First-principles data

When Bi₂CdF₄O₂ (I4mm) is calculated with r2SCAN+rVV10, the net moment is 0.00 μB per atom.
When Sc₂ZnAl₃ intermetallic (Fmmm) is calculated with DFT (r2SCAN), the bulk modulus is 89 GPa.